Computed values

A surface Zn atom (bonded to 3 O, and to O of the adsorbate; level with the adsorbate-free surface's top heavy atom) beside intact adsorbed MeOH on bare wurtzite ZnO(10-10) (coverage 0.75 per nm²) was studied in r²SCAN ΔSCF on r²SCAN+rVV10 geometries (remark: its calibration, in a metal, may not carry over), where its Zn 2p3/2 binding energy (referenced to the vacuum level of the adsorbate-free surface, calibrated to one measured line) equals 1026.29 eV.